clean α-Al2O3(0001) surface, surface Al atom (bonded to 3 O, and to F of the adsorbate; 0.6 Å above the adsorbate-free surface's top heavy atom) beside intact adsorbed WF6, adsorbate coverage of 0.73 per nm² / r²SCAN ΔSCF on r²SCAN+rVV10 geometries (remark: its lab check passed, but had no case like this; partly dissociated, with a bond stretched by over 18%; at best metastable, as a reacted form is lower; a bond of the surface opens) / ΔBE(Al 2p3/2) vs. the substrate peak: 0.76 eV / initial-state component of the Al 2p3/2 binding energy shift with respect to the substrate line: 0.27 eV / core-hole screening contribution to the Al 2p3/2 BE shift relative to the substrate signal: 0.49 eV